DFT results

1. oxygen vacancy near the a-ZrO2/a-Al2O3 interface, 4.1 Å into the amorphous ZrO2 from interface 2, at a site bonded to 3 Zr: HSE06 (remark: one site in one model; a metastable level; the glass itself may hold the carrier; not converged with the cell's size; this method missed its lab check) Franck–Condon (vertical) transition level from charge +1 to 0, above Ev of a-ZrO2 5.04 eV, reorganisation energy released in charge state 0 after vertical charge transition from +1 0.75 eV, Franck–Condon (vertical) transition level from charge 0 to +1, above Ev of a-ZrO2 3.45 eV, reorganisation energy released in charge state +1 after vertical charge transition from 0 0.84 eV, mass-weighted distortion ΔQ (+1/0) 2.8 amu^½ Å